r²SCAN run on t-phase Hf0.5Zr0.5O2 (space group P42/nmc) with 6.25 cation% Ge, -1% biaxial strain relative to the polar phase's (111) plane, lowest-energy orientation for this phase, one Hf15Zr15Ge2O64 SQS cell (remark: not checked against measurements; the tetragonal cell is distorted, and is tetragonal only on average) finished: calculated VBM–CBM gap (counting any defect levels) = 4.76 eV